Computed values

revTPSS run on monoclinic Sn5Ge4Si in Cm, monoclinic, ε_[010] = +3%, uniaxial finished: calculated electronic band gap = 0.00 eV
DFT-LDA run on trigonal Al4TeSe2S in P3m1, trigonal finished: hole effective mass (harmonic mean over directions) = 0.306 m_e
GGA-PBE run on rhombohedral intermetallic InGaBi2 in R-3m, rhombohedral finished: formation energy = 0.09 eV/atom
PBE0 run on germanium finished: calculated minimum vertical band gap = 0.751 eV
SevenNet-l3i5 (machine-learned potential) run on rhombohedral ZrGe5N8 in R-3m, rhombohedral finished: average volume per atom = 11.0 Å3/atom
PET-OMat-S (machine-learned potential) run on rhombohedral TlAuNSb in R3m, rhombohedral, under an applied pressure of 3 GPa finished: average volume per atom = 22.1 Å3/atom
GGA-PBEsol run on orthorhombic intermetallic ErHf2Zr in Pmm2, orthorhombic finished: formation energy = 0.05 eV/atom
r²SCAN run on spinel ZnFe2O4 in Fd-3m, no spin finished: calculated electronic band gap = 0.00 eV [measured: ZnFe2O4 (Fd-3m): optical gap = 1.91 eV]